amorphous InGaZnO$_{4}$ with a low mass density of 5.53 g cm⁻³, O atom (neighbours Zn at 1.91 Å (which has 3 O), Ga at 1.93 Å (4 O), Zn at 2.12 Å (4 O), In at 2.26 Å (5 O); 2.48 Å from the defect) at an O vacancy (charge +2; the missing O was bonded to 2 In and 1 Zn; nearest metals In at 2.2 Å, In at 2.4 Å, Zn at 2.6 Å, Zn at 3.7 Å and Zn at 3.7 Å) / HSE06 on r2SCAN geometries (remark: such values missed their lab check; a learned potential made the glass) / C_Q (e²qQ/h) of ¹⁷O 2.79 MHz / quadrupolar asymmetry 0.74